Calculated properties

compound & symmetry & theory & remark & mixing energy relative to Cd3HgSe4 and Mg3HgSe4 in the R3m structure [meV atom⁻¹] \\
\hline
magnesium cadmium mercury selenide (Mg5CdHg2Se8) & Cm & WC & doubtful: it includes the strain energy of another functional's geometry & -0.061 \\